First-principles data

WMo3N4 (space group Pmm2)
functional: r²SCAN
mean density of states in a window of roughly ±0.2 eV centred on EF: 0.531 states/eV per atom

Ca₂BaTe₃ (calcium barium telluride) (space group P3̄m1, #164)
functional: PET-OMAD-S (machine-learned potential)
VRH shear modulus G: 21.29 GPa
Young's modulus (Voigt–Reuss–Hill average): 53.18 GPa
elastic constant C11: 62.10 GPa
elastic constant C12: 18.95 GPa
elastic constant C13: 24.81 GPa
elastic constant C33: 56.48 GPa

CuPSe (space group Pmn21)
functional: r²SCAN
mean density of states in a window of roughly ±0.2 eV centred on EF: 0.394 states/eV per atom
intraband plasma frequency ωp (isotropic average): 4.411 eV
ρ0λ averaged over transport directions: 15.74 10⁻¹⁶ Ω m²

Pb3Hg3SeTe5 (space group Pmm2)
functional: r²SCAN
average electron effective mass: 0.28 m_e

AuGeAs₂ (space group C2/m, #12), -0.75% (010) biaxial strain
functional: HSE06
remark: without LO-TO splitting
highest phonon wavenumber at q = 0 (without LO–TO splitting): 260 cm^-1

KS₈ (potassium sulfide) (space group I4̄m2, #119)
functional: r²SCAN
unit-cell parameter a: 6.984 Å
unit cell dimension c: 10.90 Å
crystallographic density Dx: 1.847 g/cm³
average distance from each atom to its closest neighbor: 2.071 Å
mean nearest-neighbor distance dNN(S): 1.919 Å

BiSb₃P₄Se₄ (space group P1, #1)
functional: vdW-DF-cx
remark: doubtful
direction-averaged hole mass mh (harmonic mean): 0.631 m_e

K2HgBr3Cl (space group Cm)
functional: MACE-MPA-0 (machine-learned potential)
volume per atom: 35 Å³ per atom

Sr₃BaTe₂Br₄ (space group Pm, #6)
functional: rVV10
volume per atom: 38 Å³ per atom

V-W-Mo compound V₂WMo (space group Fm3̄m, #225)
functional: optB86b-vdW
mean density of states in a window of roughly ±0.2 eV centred on EF: 0.744 states/eV per atom
mean Fermi velocity ⟨vF⟩: 6.100 10⁵ m/s

TlSe-type InGaTe2 (space group I4/mcm), at 2 GPa
functional: HSE06
volume per atom: 28 Å³ per atom

Au-Ag-Zn compound AuAg₂Zn (space group P4/mmm, #123), fixed AuCu₂Zn cell
functional: r²SCAN
remark: without LO-TO splitting
highest phonon wavenumber at q = 0 (without LO–TO splitting): 264 cm^-1